Simulation summary

B3 AlP, point defect O_P, charge -1, O relaxed off the site
functional: PBEsol (partly with r²SCAN force constants) + T-matrix
remark: not checked against measurements; the defect's scattering is probably a little low; a weak resonance can come from the cell's size
phonon-scattering resonance frequency f_res: 6.0 THz

zinc blende GeSi (space group F-43m, no. 216), point defect Mg_Si, ordered model, charge -2
functional: HSE06 (partly with r²SCAN force constants) + T-matrix
remark: not checked against measurements; the change in the bonds probably reaches beyond the atoms calculated; the real, disordered material conducts heat much less well
phonon-scattering resonance frequency f_res: 2.3 THz

wurtzite InN, point defect O_N, charge +1
functional: HSE06 (partly with r²SCAN force constants) + T-matrix
remark: not checked against measurements; the defect's scattering is probably a little low; a weak resonance can come from the cell's size
phonon-scattering resonance frequency f_res: 5.6 THz

3C-SiC (space group F-43m), Fe on C's site, neutral, Fe relaxed off the site, like an interstitial beside a vacancy
functional: r²SCAN + T-matrix
remark: not checked against measurements
phonon-scattering resonance frequency f_res: 3.7 THz

cubic diamond (C), point defect Si_C, neutral
functional: HSE06 (partly with r²SCAN force constants) + T-matrix
remark: not checked against measurements
phonon-scattering resonance frequency f_res: 13 THz

zinc-blende GaAs (space group F-43m), interstitial H, charge -1
functional: r²SCAN + T-matrix
remark: not checked against measurements; the defect's scattering is probably a little low; a weak resonance can come from the cell's size
phonon-scattering resonance frequency f_res: 1.7 THz

alpha-Al2O3 (space group R-3c), W on Al's site, neutral, 3 unpaired electrons
functional: HSE06 (partly with r²SCAN force constants) + T-matrix
remark: not checked against measurements; leaves out scattering by the defect's spin or reorientation
phonon-scattering resonance frequency f_res: 4.0 THz

c-BN, point defect H_i, neutral, 1 unpaired electron
functional: HSE06 (partly with r²SCAN force constants) + T-matrix
remark: not checked against measurements; leaves out scattering by the defect's spin or reorientation; from a small supercell, whose images affect the defect strongly
phonon-scattering resonance frequency f_res: 11 THz

Ge-I, point defect C_Ge, neutral
functional: PBEsol (partly with r²SCAN force constants) + T-matrix
remark: not checked against measurements; the host's gap nearly or wholly closes in this functional; sensitive to a small gap between the defect's levels
phonon-scattering resonance frequency f_res: 3.5 THz

zinc blende GaP, point defect In_Ga, neutral
functional: PBEsol (partly with r²SCAN force constants) + T-matrix
remark: not checked against measurements
phonon-scattering resonance frequency f_res: 2.1 THz

cubic BAs, point defect W_B, charge -1, W relaxed off the site, like an interstitial beside a vacancy
functional: PBEsol (partly with r²SCAN force constants) + T-matrix
remark: not checked against measurements; rough, as its electronic state depends on the k-points; sensitive to a small gap between the defect's levels
phonon-scattering resonance frequency f_res: 1.8 THz

Mg1 O1 (space group Fm-3m, no. 225), point defect Pt_Mg, neutral, 2 unpaired electrons
functional: PBEsol (partly with r²SCAN force constants) + T-matrix
remark: not checked against measurements; leaves out scattering by the defect's spin or reorientation
phonon-scattering resonance frequency f_res: 3.1 THz

wurtzite AlN (space group P6_3mc, no. 186), point defect Ta_i, charge +5
functional: HSE06 (partly with r²SCAN force constants) + T-matrix
remark: not checked against measurements; the defect's scattering is probably a little low; a weak resonance can come from the cell's size
phonon-scattering resonance frequency f_res: 2.6 THz

zinc blende BP, point defect As_P, neutral
functional: r²SCAN + T-matrix
remark: not checked against measurements
phonon-scattering resonance frequency f_res: 5.8 THz

diamond cubic Si, point defect Cl_i, charge +1
functional: PBEsol (partly with r²SCAN force constants) + T-matrix
remark: not checked against measurements; from a small supercell, whose images affect the defect strongly; rough, as an atom is too loosely held to be harmonic
phonon-scattering resonance frequency f_res: 1.6 THz

zinc-blende InP (space group F-43m), Li on In's site, charge -2
functional: r²SCAN + T-matrix
remark: not checked against measurements; the defect's scattering is probably a little low; a weak resonance can come from the cell's size; the change in the bonds probably reaches beyond the atoms calculated
phonon-scattering resonance frequency f_res: 3.0 THz

Ga1 In1 O4 Zn1 (space group R3m, no. 160), point defect P_O, ordered model, (3 Ga + 1 Zn)-coordinated O site, charge +1, P relaxed off the site
functional: r²SCAN + T-matrix
remark: not checked against measurements; the defect's scattering is probably a little low; a weak resonance can come from the cell's size; the real, disordered material conducts heat much less well
phonon-scattering resonance frequency f_res: 2.1 THz

beta-Si3N4, point defect Ta_Si, charge +1
functional: HSE06 (partly with r²SCAN force constants) + T-matrix
remark: not checked against measurements; the defect's scattering is probably a little low; a weak resonance can come from the cell's size; this method makes the pure crystal's conductivity far too high
phonon-scattering resonance frequency f_res: 2.7 THz

bixbyite In2O3, point defect Fe_i, charge +2, 4 unpaired electrons
functional: HSE06 (partly with r²SCAN force constants) + T-matrix
remark: not checked against measurements; the defect's scattering is probably a little low; a weak resonance can come from the cell's size; leaves out scattering by the defect's spin or reorientation; rough, as an atom is too loosely held to be harmonic; rough, as it relaxed to another structure than r2SCAN's; that move may be an artifact of one k-point
phonon-scattering resonance frequency f_res: 1.2 THz

wurtzite GaN (space group P6_3mc, no. 186), point defect La_Ga, neutral
functional: HSE06 (partly with r²SCAN force constants) + T-matrix
remark: not checked against measurements; from a small supercell, whose images affect the defect strongly
phonon-scattering resonance frequency f_res: 2.6 THz

beta-Ga2O3, point defect La_Ga, octahedral Ga site, neutral
functional: HSE06 (partly with r²SCAN force constants) + T-matrix
remark: not checked against measurements
phonon-scattering resonance frequency f_res: 1.5 THz